Simulation summary

Formula; Symmetry; Method; Remark; Energy of mixing from Ca4NiS6 and Sr4NiS6 in the R-3c structure [meV/atom]
Sr₃Ca₅Ni₂S₁₂; R32; optPBE-vdW; doubtful: it includes the strain energy of another functional's geometry; -2.183